[ωB97M-V/SMD//B3LYP-D4] second intermediate in the aqueous cleavage of the Si-O bond of Si(OSiH3)2(OH)-OH (a cluster model of SiO2) by HO2⁻ (keeping its O-O bond), 3 further explicit waters, etchant at 1 mol/L, associative path; at this point: adduct: Wiberg bond index of the Si–O bond to the leaving group = 0.34, IAO-derived charge of the silicon center = 1.86 e, IAO charge on the leaving O = -0.74 e
[ωB97M-V/SMD//B3LYP-D4] transition state in the aqueous cleavage of the Si-O bond of Si(C(CH3)3)(CH3)2-OSiH3 (a cluster model of a silylated oxide or low-k film) by HF2⁻, 3 further explicit waters, etchant at 1 mol/L, direct path with no adduct; at this point: Si-F forms, Si-O breaks and H transfer: Wiberg bond index of the Si–O bond to the leaving group = 0.52, IAO-derived charge of the silicon center = 1.49 e, IAO charge on the leaving O = -0.95 e, Wiberg bond index of the forming Si–F bond = 0.18
[ωB97M-V/SMD//B3LYP-D4] third intermediate in the aqueous cleavage of the Si-O bond of SiF3-OSiH3 (a cluster model of SiO2) by acid hydrolysis with H3O⁺, 6 further explicit waters, etchant at 1 mol/L, associative path; at this point: adduct: Wiberg bond index of the Si–O bond to the leaving group = 0.42, IAO-derived charge of the silicon center = 2.03 e, IAO charge on the leaving O = -0.87 e
[ωB97M-V/SMD//B3LYP-D4] first transition state in the aqueous cleavage of the Si-O bond of Si(OH)2-O in the ring Si(OH)2O(SiH2O) (a cluster model of strained SiO2) by HF2⁻ with NH4⁺, 3 further explicit waters, etchant at 1 mol/L, its parts already together, associative path; at this point: Si-F forms and H transfer: Wiberg bond index of the Si–O bond to the leaving group = 0.62, IAO-derived charge of the silicon center = 1.89 e, IAO charge on the leaving O = -1.02 e, Wiberg bond index of the forming Si–F bond = 0.17
[ωB97M-V/SMD//B3LYP-D4] first intermediate in the aqueous cleavage of the Si-O bond of Si(C6H5)(OH)2-OSiH3 (a cluster model of a low-k film or a silane's monolayer) by HF with H3O⁺, 3 further explicit waters, etchant at 1 mol/L, its parts already together, associative path; at this point: adduct: Wiberg bond index of the Si–O bond to the leaving group = 0.72, IAO-derived charge of the silicon center = 1.83 e, IAO charge on the leaving O = -1.01 e, new-bond Si–F Wiberg index = 0.51
[ωB97M-V/SMD//B3LYP-D4] third transition state in the aqueous cleavage of the Si-O bond of Si(OH)F2-OH by HF with HCl, 3 further explicit waters, etchant at 1 mol/L, its parts already together, associative path; at this point: Si-O breaks: Wiberg bond index of the Si–O bond to the leaving group = 0.26, IAO-derived charge of the silicon center = 2.06 e, IAO charge on the leaving O = -0.69 e
[ωB97M-V/SMD//B3LYP-D4] second intermediate minimum on the reaction path for Si–N bond rupture by H2O with H3PO4 assistance in the water-solvated SiN_x model cluster Si(NH2)3-NH2, 3 further explicit waters, etchant at 1 mol/L, associative path; at this point: adduct: new-bond Si–O Wiberg index = 0.68
[ωB97M-V/SMD//B3LYP-D4] second transition state in the aqueous cleavage of the Si-O bond of Si(C6H5)(OH)2-OSiH3 (a cluster model of a low-k film or a silane's monolayer) by HF2⁻, 3 further explicit waters, etchant at 1 mol/L, associative path; at this point: H transfer: Wiberg bond index of the Si–O bond to the leaving group = 0.41, IAO-derived charge of the silicon center = 1.82 e, IAO charge on the leaving O = -0.91 e
[ωB97M-V/SMD//B3LYP-D4] second intermediate in the aqueous cleavage of the Si-O bond of SiF-O at a corner of the prism Si6O9, on the edge between its two triangles, whose other corners bear H (a cluster model of SiO2) by H3PO4, 3 further explicit waters, etchant at 1 mol/L, associative path; at this point: adduct: Wiberg bond index of the Si–O bond to the leaving group = 0.57, IAO-derived charge of the silicon center = 1.86 e, IAO charge on the leaving O = -0.99 e
[ωB97M-V/SMD//B3LYP-D4] third intermediate in the aqueous cleavage of the Si-O bond of Si(NH2)3-OSiH3 (a cluster model of silicon oxynitride) by HF2⁻ with NH4⁺, 3 further explicit waters, etchant at 1 mol/L, its parts already together, associative path; at this point: adduct: Wiberg bond index of the Si–O bond to the leaving group = 0.56, IAO-derived charge of the silicon center = 1.79 e, IAO charge on the leaving O = -1.04 e, new-bond Si–F Wiberg index = 0.47
[ωB97M-V/SMD//B3LYP-D4] second activated complex formed as H3PO4 splits the silicon–oxygen bond of SiF3-OSiH3 (a cluster mimicking SiO2) in aqueous solution, no further explicit waters, etchant at 1 mol/L, associative path; at this point: H transfer: Wiberg bond index of the Si–O bond to the leaving group = 0.49, IAO-derived charge of the silicon center = 2.04 e, IAO charge on the leaving O = -0.92 e
[ωB97M-V/SMD//B3LYP-D4] intermediate in the aqueous cleavage of the Si-O bond of SiH(CH3)2-OSiH3 (a cluster model of a silylated oxide or low-k film) by OH⁻, 3 further explicit waters, etchant at 1 mol/L, associative path; at this point: adduct: Wiberg bond index of the Si–O bond to the leaving group = 0.40, IAO-derived charge of the silicon center = 1.36 e, IAO charge on the leaving O = -1.02 e